Simulation summary

Within r²SCAN, a neutral native C interstitial (C_i) in C1 N1 Ti1 V1 (R3m) (relative to the pure elements, supercell of 32 atoms) is found to have an E_f of 3.77 eV. Within revTPSS, a neutral vacancy on the Cd sublattice (VCd) in Cd1 Mg2 O6 Sn3 (Cm) (relative to the pure elements, supercell of 48 atoms) (remark: doubtful: it includes the strain energy of another functional's geometry) is found to have an E_f of 3.98 eV. A neutral vacancy on the Zr sublattice (VZr) in Ge1 O8 Ti1 Zr2 (C222) (relative to the pure elements, supercell of 48 atoms) was studied in r²SCAN, where its E_f equals 16.48 eV. A neutral Sn-on-Ti antisite (site 2 of 2) in Ti2NbSn (Ama2) (32-atom cell, from the pure elements) was studied in r2SCAN+SOC (remark: doubtful: it includes the strain energy of another functional's geometry), where its E_f equals 0.59 eV. A neutral vacancy on the P sublattice (VP) (site 4 of 6) in B1 Ga4 In1 P6 (P1) (relative to the pure elements, supercell of 24 atoms) was studied in LDA (remark: doubtful: it includes the strain energy of another functional's geometry), where its E_f equals 2.62 eV. Within PET-MAD-S 1.6 (machine-learned potential), a neutral vacancy on the Sr sublattice (VSr) in Pb2 Sn1 Sr1 Te4 (P4/mmm) (relative to the pure elements, supercell of 32 atoms) is found to have an E_f of 4.53 eV. A neutral interstitial C atom (C_i) in Ag1 Mg3 Rh1 (Cmcm) (relative to the pure elements, supercell of 30 atoms) was studied in optB88-vdW (remark: doubtful: it includes the strain energy of another functional's geometry), where its E_f equals 1.85 eV. Within GGA-PBEsol, a neutral V vacancy in Mg2VO3 (Immm) (48-atom cell, from the pure elements) (remark: doubtful) is found to have an E_f of -0.80 eV.